Compound; Symmetry; System; Functional; Calculated energy gap [eV]
Fe6ScAlN; P4mm; 1 + 1 superlattice; HLE17; 0.00